Computed values

amorphous gallium-zinc oxide (2:1 Ga:Zn), O atom (bonded to 3 Ga at 1.88 to 1.93 Å), pristine, quenched model 7
functional: LAK on r2SCAN geometries
remark: such values missed their lab check; a learned potential made the glass
quadrupole coupling C_Q of ¹⁷O: 5.09 MHz

amorphous indium-gallium oxide (2:1 In:Ga), O atom (bonded to 1 In and 2 Ga; 3.67 Å from the defect) at interstitial H (charge -1; as H on metal; nearest metals In at 1.9 Å, In at 2.3 Å, Ga at 3.0 Å, Ga at 3.1 Å and In at 3.2 Å)
functional: HSE06 on r2SCAN geometries
remark: such values missed their lab check; a learned potential made the glass; usually not the lowest form at this charge
quadrupole coupling C_Q of ¹⁷O: 5.39 MHz

non-crystalline In–Ga–Zn oxide with [In]:[Ga]:[Zn] = 1:3:6, O atom (bonded to 2 Ga and 2 Zn; 3.00 Å from the defect) at interstitial H (charge -1; as H on metal; nearest metals Zn at 1.7 Å, Zn at 1.9 Å, Zn at 2.0 Å, Zn at 3.1 Å and Zn at 3.4 Å)
functional: DFT (r2SCAN)
remark: such values missed their lab check; a learned potential made the glass; usually not the lowest form at this charge; includes a lasting rearrangement of the glass
quadrupole coupling C_Q of ¹⁷O: -2.16 MHz
field-gradient asymmetry η: 0.31

amorphous In-Ga-Zn oxide (In:Ga:Zn = 2:1:3), O atom (bonded to 1 In, 1 Ga and 2 Zn at 1.88 to 2.31 Å), defect-free, quenched sample 4
functional: LAK on r2SCAN geometries
remark: such values missed their lab check; a learned potential made the glass
quadrupole coupling C_Q of ¹⁷O: 1.65 MHz

amorphous Ga2O3, O atom (bonded to 3 Ga; 2.86 Å from the defect) at an O vacancy holding two H (charge 0; as two H on metals; the missing O was bonded to 3 Ga; nearest metals Ga at 1.8 Å, Ga at 1.9 Å, Ga at 2.0 Å, Ga at 2.8 Å and Ga at 3.2 Å)
functional: DFT (r2SCAN)
remark: such values missed their lab check; a learned potential made the glass
quadrupole coupling C_Q of ¹⁷O: 6.67 MHz
field-gradient asymmetry η: 0.36

amorphous indium-gallium oxide (1:5 In:Ga), O atom (bonded to 1 In and 1 Ga; 3.58 Å from the defect) at an O vacancy with one H 2.9 Å away (charge -1; as H on metal; the missing O was bonded to 4 Ga; the metals nearest to the vacant site are Ga at 1.4 Å, Ga at 1.5 Å, Ga at 2.4 Å, Ga at 3.5 Å and Ga at 3.8 Å)
functional: HSE06 on r2SCAN geometries
remark: such values missed their lab check; a learned potential made the glass; metals trap two of the electrons, and in HSE06 such forms are almost never as stable as charge +1
quadrupole coupling C_Q of ¹⁷O: 5.28 MHz

amorphous gallium-zinc oxide (1:2 Ga:Zn), O atom (bonded to 2 Ga and 1 Zn at 1.84 to 1.91 Å), pristine, quenched model 5
functional: r2SCAN with semicore states
remark: such values missed their lab check; a learned potential made the glass
quadrupole coupling C_Q of ¹⁷O: 4.68 MHz

amorphous In-Ga-Zn oxide (In:Ga:Zn = 3:2:1), O atom (bonded to 3 In; 2.78 Å from the defect) at an O vacancy with one H 2.0 Å away (charge -1; as H on metal; the missing O was bonded to 3 In and 1 Ga; the metals nearest to the vacant site are Ga at 1.8 Å, In at 1.8 Å, In at 2.2 Å, In at 2.4 Å and Ga at 3.8 Å)
functional: DFT (r2SCAN)
remark: such values missed their lab check; a learned potential made the glass; it may ionize in a larger cell; metals trap two of the electrons, and in HSE06 such forms are almost never as stable as charge +1
quadrupole coupling C_Q of ¹⁷O: 5.53 MHz
field-gradient asymmetry η: 0.28